Bi4As2S3 [C2/m] was studied in r²SCAN+rVV10, where its calculated band gap equals 0.0 eV.

Within DFT-r2SCAN, V3Cr3Si2 [R32, no. 155] is found to have a heat of formation of -0.4 eV atom⁻¹.

Within DFT-r2SCAN, ThNi2Al3 (11-20) [P6/mmm, no. 191] (non-spin-polarized) is found to have an E_surf of 1.8 J/m2.

Within DFT-r2SCAN, Ag2TiTeO6 [R3, no. 146] (remark: no self-trapped carrier was found) is found to have a self-trapping energy of the electron polaron of 0.00 eV and an electron self-trapping energy at a metal or metalloid site of 0.00 eV.